DFT results

reaction MoCp2Cl2* → MoCpCl2* + (Cp)* on Mo(110) precovered with 6.8 Cl per nm², slab cell with a surface area of 1.75 nm²
functional: r2SCAN+rVV10//rev-vdW-DF2
remark: the same calculation in rev-vdW-DF2 missed its lab check on clean surfaces' barriers; an adsorbed state may be short-lived; the path may rise further; only an estimate, as no saddle converged
activation energy from the adsorbed reactant: 1.35 eV

the reaction Ru(CH3)Cp(CO)2* → Ru(CH3)(CO)2* + (Cp)* on Ru(0001) precovered with 1.9 (Cp) per nm², 1.59 nm² cell
functional: optB88-vdW//rev-vdW-DF2
remark: the same calculation in rev-vdW-DF2 missed its lab check on clean surfaces' barriers; only an estimate, as no saddle converged
activation energy from the adsorbed reactant: 0.67 eV
transition-state energy relative to the gas-phase reactant: -2.06 eV

the reaction CH3C* → CH3* + C* on Al-terminated Ni2Al3(10-11)
functional: RPBE//rev-vdW-DF2
activation energy from the adsorbed reactant: 1.77 eV

Mo(cyclo[CCHCHCHCHCH])(C6H6)* → Mo(C6H6)* + cyclo[CCHCHCHCHCH]* on Si-terminated Mo5Si3(110)
functional: rev-vdW-DF2
remark: this method missed its lab check
activation energy from the adsorbed reactant: 0.69 eV